Computed values

With harmonic transition-state theory on rev-vdW-DF2, we obtain for Al(C2H5)I2* dissociation to AlI2* + C2H5* on Al3Ti(110)-Al (remark: this method missed its lab check on barriers) a lg(k_fwd/s⁻¹) at 200 °C of 9.0, a lg(k_fwd/s⁻¹) at 300 °C of 9.6, a lg(k_fwd/s⁻¹) at 400 °C of 10.0, a log₁₀(k_−1/s⁻¹), reverse step, per site with θ = 1 for each reacting adsorbate, T = 300 °C of 11.0 and a log10 of the reaction probability per gas-surface collision at 300 °C of 0.0.
Calculations on the reaction cyclo[CCHCHCHCH]* → cyclo[CCCHCHCH]* + H* on Ni/Si-terminated NiSi(111) with harmonic transition-state theory on optB88-vdW//rev-vdW-DF2 (remark: the same calculation in rev-vdW-DF2 missed its lab check on barriers) yield a lg(k_fwd/s⁻¹) at 200 °C of 5.1, a lg(k_fwd/s⁻¹) at 300 °C of 6.6, a lg(k_fwd/s⁻¹) at 400 °C of 7.6 and a log₁₀(k_−1/s⁻¹), reverse step, per site with θ = 1 for each reacting adsorbate, T = 300 °C of 0.7.
With harmonic transition-state theory on rev-vdW-DF2, we obtain for the conversion of adsorbed CH3CH(CH3)NCHCNC(CH3)CH3 and adsorbed oxygen into adsorbed CH3CH(CH3)NCHCNC(CH2)CH3 and adsorbed OH on Ni(111) (remark: this method missed its lab check on barriers) a log10 k_fwd (s⁻¹ per site, unit coverages) at 200 °C of 4.8, a log10 k_fwd (s⁻¹ per site, unit coverages) at 300 °C of 6.1, a log10 k_fwd (s⁻¹ per site, unit coverages) at 400 °C of 7.0 and a log₁₀(k_−1/s⁻¹), reverse step, per site with θ = 1 for each reacting adsorbate, T = 300 °C of 8.7.
With harmonic transition-state theory on RPBE//rev-vdW-DF2, we obtain for the decomposition of Al(N(CH3)2)2* to Al(N(CH3)2)* and N(CH3)2* on the Al/Sc-terminated (111) surface of Al3Sc a lg(k_fwd/s⁻¹) at 200 °C of 7.8, a lg(k_fwd/s⁻¹) at 300 °C of 8.8, a lg(k_fwd/s⁻¹) at 400 °C of 9.6 and a log₁₀(k_−1/s⁻¹), reverse step, per site with θ = 1 for each reacting adsorbate, T = 300 °C of 10.2.